| compound | case | theory | remark | result |
|---|---|---|---|---|
| bare Ru(0001) | surface Ru atom (bonded to 9 Ru, and to Zn of the adsorbate; 0.1 Å above the adsorbate-free surface's top heavy atom; one of 2 alike) beside intact adsorbed ZnMe2, coverage 0.99 per nm² | RPBE ΔSCF on r2SCAN+rVV10 geometries | its lab check passed, but had no case like this; at best metastable, as a reacted form is lower | Ru 3d5/2 core-level binding energy (CLBE, Fermi-level reference, aligned to one measured peak) 279.72 eV; ΔEB(Ru 3d5/2) relative to the substrate line -0.27 eV |
| bare β-Si3N4(0001) | Ru atom (bonded to 7 C, and to N and Si of the surface) of intact adsorbed RuCp2, coverage 0.67 per nm² | HSE06 ΔSCF on r2SCAN+rVV10 geometries | its lab check passed, but had no case like this; the surface is metastable, as it has a lower form; partly dissociated, with a bond stretched by over 18%; its calibration, in a metal, may not carry over; less sure, as electrons probably drifted into a level that the hole pulls down; less sure for a transition metal in a compound | Ru 3d5/2 core ionization energy (relative to the vacuum level of the surface with no adsorbate, calibrated using one experimental peak) 286.71 eV |
| bare In0.5Ga0.5As (110) substrate | Ru atom (bonded to 4 O, and to As of the surface) of intact adsorbed RuO4, coverage 0.69 per nm² | r2SCAN ΔSCF on r2SCAN+rVV10 geometries | its lab check passed, but had no case like this; the alloy is an ordered stand-in; its calibration, in a metal, may not carry over; a bond of the surface opens; less sure, as electrons probably drifted into a level that the hole pulls down; less sure for a transition metal in a compound | Ru 3d5/2 core ionization energy (relative to the vacuum level of the surface with no adsorbate, calibrated using one experimental peak) 288.56 eV |